Simulation summary

rhombohedral Sr3CoZnO6 (strontium cobalt zinc oxide) in R-3c, #167
functional: r2SCAN
remark: doubtful: the run may have ended in a false, metastable or unconverged electronic or spin state
density of states within about 0.4 eV of the Fermi energy: 0.263 states/eV per atom
spin polarization near the Fermi level: -96.47 %

La2RhPt3Si4 in P-4m2, Ni substituting for Si (site 3 of 3), 12.5% Ni
functional: HSE06
remark: doubtful: the average over energy may be far from the value at the Fermi level itself, and can even change the other way
density of states within about 0.4 eV of the Fermi energy: 0.400 states/eV per atom

tetragonal Ti-Nb-Sn compound Ti2NbSn in P42/mmc, #131
functional: HSE06
density of states within about 0.4 eV of the Fermi energy: 0.968 states/eV per atom

triclinic Y-Au-Al compound YAu8Al4 in P-1, #2
functional: HSE03
density of states within about 0.4 eV of the Fermi energy: 0.299 states/eV per atom

cubic Ta-Co-Ag compound TaCo4Ag in F-43m, #216, neutral Ag-on-Ta antisite defect, 24-atom host supercell
functional: N12
density of states within about 0.4 eV of the Fermi energy: 1.346 states/eV per atom
spin polarization near the Fermi level: -53.38 %
net μ_spin per cell: 17.75 μB
largest on-site spin moment: 1.246 μB

monoclinic MnSnSe4 (manganese tin selenide) in C2/m, #12, neutral vacant Sn site, 36-atom host supercell
functional: r2SCAN
density of states within about 0.4 eV of the Fermi energy: 0.320 states/eV per atom
spin polarization near the Fermi level: 27.92 %
net μ_spin per cell: 14.36 μB
largest on-site spin moment: 3.448 μB

tetragonal BiCuCaBaO5 in P4mm, #99, neutral vacant Ca site, 36-atom host supercell
functional: HSE06
density of states within about 0.4 eV of the Fermi energy: 0.073 states/eV per atom

monoclinic TaNb2C3 (tantalum niobium carbide) in C2/m, #12, Si replacing C (site 1 of 2), substituted fraction x = 1/18
functional: r2SCAN
density of states within about 0.4 eV of the Fermi energy: 0.334 states/eV per atom

cubic Ba2InReO6 (barium indium rhenium oxide) in Fm-3m, #225
functional: r2SCAN
density of states within about 0.4 eV of the Fermi energy: 0.328 states/eV per atom
spin polarization near the Fermi level: 99.99 %
largest on-site spin moment: 1.124 μB

Ca3Ir4Sn4 in I-42m, Sb substituting for Sn, 1 in 12
functional: PBEsol
density of states within about 0.4 eV of the Fermi energy: 0.445 states/eV per atom

tetragonal Cr-Co-Al compound CrCoAl5 in P4/mmm, #123, neutral Cr-on-Co antisite defect, 28-atom host supercell
functional: LDA
density of states within about 0.4 eV of the Fermi energy: 0.556 states/eV per atom
spin polarization near the Fermi level: 5.48 %
net μ_spin per cell: 10.09 μB
largest on-site spin moment: 2.387 μB

rhombohedral MgFeBi2O6 (magnesium iron bismuth oxide) in R3, #146, Sc replacing Mg, substituted fraction x = 1/4
functional: LDA+U
density of states within about 0.4 eV of the Fermi energy: 0.120 states/eV per atom
spin polarization near the Fermi level: 48.64 %
net μ_spin per cell: 16.86 μB
largest on-site spin moment: 4.188 μB

orthorhombic Fe-Pt-Pd compound Fe3PtPd2 in Cmmm, #65
functional: PBEsol
density of states within about 0.4 eV of the Fermi energy: 0.759 states/eV per atom
spin polarization near the Fermi level: -45.72 %
largest on-site spin moment: 2.951 μB

Zr6B2CS3 in P-1
functional: HSE06
density of states within about 0.4 eV of the Fermi energy: 0.262 states/eV per atom

orthorhombic V-Pt-Pd compound VPt2Pd6 in Fmmm, #69, Ni replacing Pt, substituted fraction x = 1/6
functional: PBEsol
density of states within about 0.4 eV of the Fermi energy: 1.056 states/eV per atom
spin polarization near the Fermi level: -1.93 %
net μ_spin per cell: 0.271 μB
largest on-site spin moment: 0.169 μB

tetragonal Hf2Ta3Nb2C7 (hafnium tantalum niobium carbide) in I4mm, #107, N replacing C (site 6 of 7), x_N = 14.3%
functional: TM
density of states within about 0.4 eV of the Fermi energy: 0.300 states/eV per atom

tetragonal YSc2ZrSb2 (yttrium scandium zirconium antimonide) in I4mm, #107
functional: r²SCAN-L
density of states within about 0.4 eV of the Fermi energy: 1.036 states/eV per atom

trigonal Zr-Pd-Ni-Al compound Zr2PdNi3Al2 in P3m1, #156, Ga replacing Al (next to 3 Ni and 3 Pd), substituted fraction x = 1/8
functional: r²SCAN+SOC
density of states within about 0.4 eV of the Fermi energy: 0.572 states/eV per atom

monoclinic Hf2ZrTaS8 (hafnium zirconium tantalum sulfide) in P2/m, #10, Bi replacing Hf (site 1 of 2), substituted fraction x = 1/4
functional: HISS
density of states within about 0.4 eV of the Fermi energy: 0.230 states/eV per atom

tetragonal La-Pt compound La4Pt in I4/m, #87, Ag replacing Pt, substituted fraction x = 1/5
functional: r2SCAN
density of states within about 0.4 eV of the Fermi energy: 1.249 states/eV per atom

triclinic Hf3Ta2NbC6 (hafnium tantalum niobium carbide) in P-1, #2, neutral O in an interstitial position, 24-atom host supercell
functional: HISS
density of states within about 0.4 eV of the Fermi energy: 0.194 states/eV per atom

tetragonal Ag-Cu compound Ag4Cu in I4/mmm, #139, Zn replacing Ag (next to 8 Ag and 4 Cu), substituted fraction x = 1/20
functional: HSE06
density of states within about 0.4 eV of the Fermi energy: 0.222 states/eV per atom

tetragonal Ca-Ag compound Ca2Ag in I4/mmm, #139, Au replacing Ag, substituted fraction x = 1/9
functional: HISS
density of states within about 0.4 eV of the Fermi energy: 0.664 states/eV per atom

tetragonal FeCoNi4S8 (iron cobalt nickel sulfide) in I-4m2, #119
functional: r²SCAN+rVV10
density of states within about 0.4 eV of the Fermi energy: 0.481 states/eV per atom

LaYNiCu in Amm2
functional: HISS
density of states within about 0.4 eV of the Fermi energy: 0.644 states/eV per atom

monoclinic Hf3Co4Ge4 (hafnium cobalt germanide) in C2/m, #12, W replacing Hf (6-fold site), substituted fraction x = 1/9
functional: HSEsol
density of states within about 0.4 eV of the Fermi energy: 0.357 states/eV per atom

SrCo2Al9 in P6/mmm
functional: HISS
density of states within about 0.4 eV of the Fermi energy: 0.119 states/eV per atom

tetragonal V-Mo compound V5Mo4 in I4/mmm, #139
functional: OFR2
density of states within about 0.4 eV of the Fermi energy: 0.989 states/eV per atom

monoclinic Pd-Au compound Pd3Au7 in C2/m, #12
functional: HISS
density of states within about 0.4 eV of the Fermi energy: 0.230 states/eV per atom

tetragonal La5CSe4 in I4, #79, Te replacing Se, substituted fraction x = 1/12
functional: rev-vdW-DF2
density of states within about 0.4 eV of the Fermi energy: 0.438 states/eV per atom

tetragonal YZrGe (yttrium zirconium germanide) in I4/mmm, #139, Al replacing Ge, substituted fraction x = 1/10
functional: PBEsol
density of states within about 0.4 eV of the Fermi energy: 1.002 states/eV per atom

orthorhombic Ti3MoSi4 (titanium molybdenum silicide) in Pmmm, #47, Re replacing Mo, substituted fraction x = 1/4
functional: rMS-RPBEl
density of states within about 0.4 eV of the Fermi energy: 0.597 states/eV per atom